DFT results

When a free-standing (100) film of 4 cation layers cut from polar orthorhombic (Pca21) Hf0.5Zr0.5O2 (polar axis c, Hf and Zr in alternate planes, bare) is calculated with r2SCAN+rVV10 (remark: the same calculation in HSE06 missed its lab check; it may have no barrier to the lower form; only metastable; the k-mesh can miss a band edge), the bulk-referenced IP on the positive side of the polarization is 7.77 eV and the ionisation energy I from bulk E_v at the surface with negative bound charge is 7.83 eV. We ran r2SCAN+rVV10 on a polar o-phase (Pca21) ZrO2 (001) film with 4 layers of metal ions and vacuum on both sides (polar axis c, with 2 H2O taken up on each face per 27 Å² cell, faces named by its polarization as cut) (remark: not checked against measurements; the film left that phase as it relaxed, and what it became depends on the search; sensitive to the arrangement of H; the k-mesh can miss a band edge) and found that its ionisation potential at the positive polar surface is 5.22 eV, its ionisation energy I of the surface with negative bound charge is 5.23 eV, its EA (positive polar face) is 0.71 eV, its electron affinity E_vac − E_C on the side with negative bound polarization charge is 0.73 eV and its theoretical E_gap (counting any surface states) is 4.5 eV. When a polar o-phase (Pca21) HfO2 (010) film with 6 layers of metal ions and vacuum on both sides (polar axis c, with 2 HF taken up on each face per 26 Å² cell) is calculated with one-shot HSE06 on r2SCAN+rVV10 orbitals and geometries (remark: not checked against measurements; sensitive to the arrangement of H; the k-mesh can miss a band edge), the ionization energy averaged over both surfaces is 8.68 eV, the E_ea averaged over the two sides is 2.35 eV and the theoretical E_gap (counting any surface states) is 6.3 eV.